## AgTiZr, (100)-oriented film, about 9 Å thick, with mercury in place of the outermost silver
PBEsol results
remark: doubtful
density of states within about 0.2 eV of the Fermi energy: 1.079 states/eV per atom
max. atomic spin moment m_s: 0.717 μB

## CuGaPd in I4mm
WC results
density of states within about 0.2 eV of the Fermi energy: 0.340 states/eV per atom
average band velocity magnitude at E_F: 9.238 10⁵ m/s

## Bi2PY3 in P-3m1, (10-10) facet, film thickness 14.6 Å
HSE06 results
density of states within about 0.2 eV of the Fermi energy: 0.282 states/eV per atom

## S4SnW in Pmmn, nanosheet, 2 monolayers
rVV10 results
density of states within about 0.2 eV of the Fermi energy: 0.359 states/eV per atom

## As2Pd4Sc in P42/mnm, (0 0 1) facet, film thickness 8.0 Å
PBEsol results
density of states within about 0.2 eV of the Fermi energy: 0.739 states/eV per atom

## PtSe4Y5 in I4/mmm, (1 0 0) facet, film thickness 4.0 Å
PBEsol results
density of states within about 0.2 eV of the Fermi energy: 1.349 states/eV per atom

## NbSeTe in R3m
r²SCAN+D3(BJ) results
density of states within about 0.2 eV of the Fermi energy: 0.966 states/eV per atom
average band velocity magnitude at E_F: 2.172 10⁵ m/s

## BaCa2Mg in P4/mmm, (1 1 0) facet, film thickness 11.1 Å
WC results
density of states within about 0.2 eV of the Fermi energy: 1.417 states/eV per atom